* SrPt3P (No. 12), Pd substitutional on Pt (12-fold site), 1 in 18: DFT (PBEsol) substitutional energy -0.02 eV
* Mn2Fe (No. 12), (100) facet, 4.3 Å film: DFT (PBEsol) ⟨d_NN⟩ 2.233 Å, slab thickness d between the centres of the outermost atoms 3.073 Å, smallest interatomic separation 2.182 Å
* Mg3Pd4Sb (R-3m), neutral Sb vacancy, 32-atom cell, from the pure elements: PET-OMAD-S (machine-learned potential) defect formation energy 2.24 eV
* Y6GeTe3Se2 (No. 12), (010) facet, 12.4 Å film: HSE12s (remark: doubtful: it includes the strain energy of another functional's geometry) surface formation energy 0.81 J m-2
* Cu2InSeS2 (No. 9): DFT (PBEsol) (remark: without LO-TO splitting) highest-frequency Γ mode without LO–TO splitting 321 cm^-1
* B1 chromium nitride, Na substitutional on Cr, 1 in 16: DFT (PBEsol) (remark: not the ground state; doubtful) net spin magnetization integrated over the cell 28.07 μ_B
* TiAl2Cl8 (No. 15), neutral Ti-site vacancy, 44-atom cell: r2SCAN+D3(BJ)-ATM net spin magnetization integrated over the cell 4 μ_B, maximum atom-resolved spin moment 1.439 μ_B
* In3Ga3As4Sb2 (Pm): r2SCAN+D4 calculated gap between the highest occupied and lowest unoccupied levels 0.000 eV
* Na2CaZn2O4 (No. 12), neutral Zn self-interstitial, 27-atom cell, from the pure elements: r2SCAN-L (remark: doubtful: it includes the strain energy of another functional's geometry) defect formation energy 1.80 eV
* Sc5ZrIn4 (No. 123), neutral Sc-site vacancy (site 2 of 3), 40-atom cell: DFT (PBEsol) DOS within ~0.4 eV of E_F 0.850 states/eV per atom
* MoAg3S4 (Fmm2): r2SCAN meta-GGA DOS within ~0.4 eV of E_F 0.411 states/eV per atom
* LiIrBi2O6 (No. 146), Pb substitutional on Bi (site 1 of 2), 1 in 8: r2SCAN meta-GGA DOS within ~0.4 eV of E_F 0.424 states/eV per atom
* TiTaSn4 (I4/mcm), Nb substituting for Ti, 1 in 4: r2SCAN meta-GGA lattice parameter a 6.922 Å, c lattice constant 11.31 Å, mean dopant-site bond length (CN = 10) 2.979 Å, ΔV/V (per-atom volumes) 0.090 %
* Zr4ZnIn (C2/m), (110) surface, 14.5 Å film: DFT-LDA DOS within ~0.2 eV of E_F 0.803 states/eV per atom
* SnGe2Te3 (No. 156), freestanding sheet, 2 layers: r2SCAN+rVV10 ⟨d_NN⟩ 2.844 Å, thickness excluding van der Waals radii 20.65 Å, avg. interlayer spacing 11.41 Å
* RbKPb2I6 (No. 146), Te substitutional on I (site 1 of 2), 1 in 18: r2SCAN meta-GGA lattice parameter a 8.712 Å, c lattice constant 21.88 Å, mean dopant-site bond length (CN = 4) 3.553 Å, ΔV/V (per-atom volumes) 0.157 %